First-principles data

compound	space group	case	functional	remark	result
La3Ir3Ga2	Cmcm	(010) face, thickness t = 11.8 Å	PBEsol	-	vacuum work function 3.00 eV
BaMnF4	Cmc21	(010) face, thickness t = 15.1 Å	r²SCAN	not the ground state	calculated bandgap energy 2.75 eV
Sr2Sn2Bi	Cmmm	-	r2SCAN+SOC	doubtful: it includes the strain energy of another functional's geometry	ΔHf -0.70 eV per atom
CaIrO3-type MgSiO3	-	Pt on the Si site, 1/6 substitution	vdW-DF-cx	doubtful: it includes the strain energy of another functional's geometry	ΔE_sub 6.81 eV
ScTiSnN	P63mc	neutral Ti on the Sn site, supercell size: 32 atoms	LDA	-	electronic density of states near the Fermi level (within about 0.4 eV) 0.593 states/eV per atom
CsCaMnCl6	C2	(100) face, thickness t = 3.5 Å	HSE06	-	max. atomic spin moment ms 3.736 μB
ordered Na0.5Li0.5HS	C2	-	DD-RSH-CAM	-	calculated max. energy gap near EF 6.230 eV; calculated gap between the highest occupied and lowest unoccupied levels 6.230 eV
Co2AsTe2	-	Al on the As site in a sheet, 1/7 substitution	r2SCAN+SOC	-	electronic density of states near the Fermi level (within about 0.4 eV) 0.513 states/eV per atom
NbPd2Al3	P4/mmm	(101) face, thickness t = 14.1 Å	LDA	-	vacuum work function 4.46 eV
La5CSe4	I4	neutral La interstitial, 40-atom cell, chemical potentials of the pure elements	optPBE-vdW	doubtful: it includes the strain energy of another functional's geometry	formation energy 3.24 eV
Mo3CoNi2Si3	Imm2	(100) face, thickness t = 3.7 Å	PBEsol	-	electronic density of states near the Fermi level (within about 0.2 eV) 1.006 states/eV per atom
VW8	I4/mmm	-	PBEsol	without LO-TO splitting	maximum zone-center phonon frequency (no LO-TO splitting) 290 cm⁻¹
rutile GeO2	P42/mnm	Bi substituting for Ge, 1 in 8	r²SCAN	doubtful	net spin magnetization integrated over the cell 0.250 μB; max. atomic spin moment ms 0.061 μB
CaScZnGa	-	thin (110)-oriented layer, around 7 angstroms thick, outermost calcium swapped out for lanthanum	MS-PBEl	-	vacuum work function 3.18 eV
YZnFeO6	P312	-	WC	doubtful	electronic density of states near the Fermi level (within about 0.4 eV) 0.695 states/eV per atom; spin polarization near the Fermi level 31.05 %
W4Pt4Ag3Au	I4mm	-	EAM (force field)	-	Hill shear modulus 31.16 GPa; isotropic Young's modulus in the Voigt–Reuss–Hill (VRH) scheme 86.82 GPa; highest zone-center phonon frequency of the computed cell 172.2 cm⁻¹; E_mix (ref. WPtAg and WPtAu, both P4/nmm) -2.851 meV atom⁻¹; νH 0.393; longitudinal wave velocity of the polycrystalline aggregate 3.206 km s⁻¹